Simulation summary

BiPbCu (F-43m), P = 3 GPa; GGA-PBEsol; density of states within about 0.2 eV of the Fermi level: 0.323 states/eV per atom; mean Fermi velocity: 6.086 10⁵ m/s
RbBrF2 (P63/mmc); DFT-LDA; volume: 24.5 Å³ per atom
Cd3AlB8 (P6/mmm); GGA-PBEsol; lowest optical phonon at the zone centre (negative if imaginary): -69.93 cm⁻¹
Al₂CaS₄ (R-3m); MACE-MPA-0+D3(BJ) (machine-learned potential); energy of formation: -1.41 eV per atom
Zn₇HgSe₈ (P3m1); GGA-PBEsol; volume: 23.1 Å³ per atom
Hf₂N₂O (I4/mmm); DFT-LDA; calculated band gap: 1.76 eV
Mg₄KSb₃ (R-3m), under biaxial strain of +2% in the (0001) plane; GW (G0W0@r²SCAN); calculated band gap: 1.51 eV
GaBP₂ (Cm); GGA-PBEsol; mean electron mass: 0.39 electron masses
RhPt5 (C2/m), +3.6% uniaxial strain along [100]; HSE (remark: without LO-TO splitting); top optical phonon: 205 cm⁻¹
TiZr2Al (I4/mmm); optB88-vdW; energy of formation: -0.25 eV per atom
GaSc₃N₄ (Pmmm), under biaxial strain of +0.8% in the (010) plane; r²SCAN; lattice constant a: 3.170 Å; lattice constant b: 4.461 Å; lattice constant c: 6.295 Å; density: 4.861 g/cm³; mean distance to the nearest neighbour: 2.212 Å; shortest distance from Sc to its first shell of neighbours: 2.211 Å
Zn₂Rb₂OSe₂ (C2/m), [100] axis strained uniaxially by +2%; DFT-LDA; volume: 22.7 Å³ per atom
Cd₂AsI (I-42d), fixed Cd₂AsBr cell; HISS (remark: without LO-TO splitting); top optical phonon: 274 cm⁻¹
InAuMg (F-43m); GGA-PBEsol; energy of formation: -0.43 eV per atom
Li4SnSiS6 (Cm); GW (G0W0@r²SCAN); calculated smallest direct gap: 4.490 eV
Ca2Mg2Au4AlGa (C222), -1.5% biaxial strain in the (010) plane; GGA-PBEsol (remark: doubtful); density of states within about 0.2 eV of the Fermi level: 0.408 states/eV per atom
GaAl₄N₅ (R-3m); HSE; elastic constant C13: 68.38 GPa; elastic constant C33: 689.9 GPa; elastic constant C44: 188.7 GPa; Poisson's ratio (Hill average): 0.184; longitudinal speed of sound in a polycrystal: 10.79 km/s; transverse speed of sound in a polycrystal: 6.708 km/s
ZnHg₃MgTe₅ (R3m); PET-OMat-S (machine-learned potential) (remark: without LO-TO splitting); top optical phonon: 252 cm⁻¹
SrBa₃ (Pmm2); GGA-PBEsol; energy of formation: 0.01 eV per atom
BeMg3Se2Te2 (Pmm2); GGA-PBEsol; volume: 26.8 Å³ per atom
AlGa₃Ca (I4mm); GGA-PBEsol; volume: 19.9 Å³ per atom
Zr₂HfS₃Se₃ (P3m1); GLLB-SC; hole mass (harmonic mean over directions): 0.370 m_e
Ni₂Co₂AsP (Imma); MACE-MPA-0 (machine-learned potential); highest zone-centre vibration of the computed cell: 428.7 cm⁻¹
ilmenite-type ZnGeO3 (R-3); HSE06+BSE; refractive index at 589 nm with excitons: 2.009